First-principles data

Task: estimate the RPBE result for tantalum(III) nitride [#187] (WC prototype, uniaxial deformation normal to the (11-20) plane, zero transverse strain) (remark: not checked against measurements).
Answer: ideal strength under uniaxial strain (first maximum of the true stress) 62.9 GPa and critical engineering strain εc at peak tensile stress 27 %

Task: estimate the r2SCAN result for gallium mononitride [#186] (wurtzite, uniaxial strain perpendicular to the (11-20) plane, in-plane lattice parameters fixed) (remark: not checked against measurements).
Answer: ideal strength under uniaxial strain (first maximum of the true stress) 41.0 GPa, critical engineering strain εc at peak tensile stress 24 % and ideal strength normalized by the longitudinal modulus 0.114

Q: What does PBEsol give for moly disilicide [#139] (C11b phase, strained along the (110) normal, no lateral cell relaxation) (remark: not checked against measurements; in r2SCAN an instability sets in before the peak)?
A: The ideal strength under uniaxial strain (first maximum of the true stress) is 41.2 GPa and the critical engineering strain εc at peak tensile stress is 21 %.